With LDA, we obtain for ScAlN2 in R3m a D_calc of 3.434 g/cm^3, a mean distance to the closest neighbouring atom of 1.935 Å, a length of lattice vector a of 3.225 Å, a lattice constant c of 16.09 Å and a Sc-site bond length averaged over the 4 nearest neighbours of 2.043 Å.

With GGA-PBE, we obtain for CaCuOSe in Pmmm a D_calc of 4.329 g/cm^3, a mean distance to the closest neighbouring atom of 2.309 Å, a length of lattice vector a of 3.951 Å, a unit cell dimension b of 4.022 Å, a lattice constant c of 4.793 Å and a Se-site bond length averaged over the 2 nearest neighbours of 2.397 Å.

With r²SCAN, we obtain for HAuO2 in Pnnm (at 10 GPa) a D_calc of 10.28 g/cm^3, a mean distance to the closest neighbouring atom of 1.409 Å and a closest interatomic contact involving gold of 2.037 Å.

Calculations on SbNbS4 in P-6m2 with rVV10 yield a D_calc of 4.350 g/cm^3, a mean distance to the closest neighbouring atom of 2.607 Å, a length of lattice vector a of 3.502 Å, a lattice constant c of 12.32 Å and a S-site bond length averaged over the 3 nearest neighbours of 2.607 Å.

Calculations on Pb4HgSnS6 in P-3m1 with GGA-PBE yield a D_calc of 7.223 g/cm^3, a mean distance to the closest neighbouring atom of 2.931 Å, a length of lattice vector a of 4.183 Å, a lattice constant c of 20.33 Å and a S-site bond length averaged over the 6 nearest neighbours of 2.951 Å.

Calculations on Sr2TiIrO6 in P4/mcc with GGA-PBE yield a D_calc of 6.868 g/cm^3, a mean distance to the closest neighbouring atom of 2.101 Å, a length of lattice vector a of 5.598 Å and a lattice constant c of 7.890 Å.

With GGA-PBEsol, we obtain for GdPtSn2 in P4/mmm a D_calc of 11.41 g/cm^3, a mean distance to the closest neighbouring atom of 3.112 Å, a length of lattice vector a of 4.434 Å, a lattice constant c of 4.367 Å and a Gd-site bond length averaged over the 12 nearest neighbours of 3.119 Å.

With GGA-PBEsol, we obtain for Sr2TiRuO6 in P4/mmm a D_calc of 5.899 g/cm^3, a mean distance to the closest neighbouring atom of 2.098 Å, a length of lattice vector a of 3.884 Å, a lattice constant c of 7.841 Å and a Sr-site bond length averaged over the 12 nearest neighbours of 2.755 Å.